{"compound": "Cu2CdSiS4", "space_group": "I-42m", "system": "(100) surface, 13.5 Å film", "method": "HISS", "computed band gap [eV]": 2.29, "lab value": "bulk Cu2CdSiS4 (orthorhombic, Pmn21): band gap 2.45 eV"}
{"compound": "YMn2Ga4", "space_group": "I4/mmm", "system": "(1 0 1) facet, 12.1 Å thick layer", "method": "DFT (PBEsol)", "computed band gap [eV]": 0.00}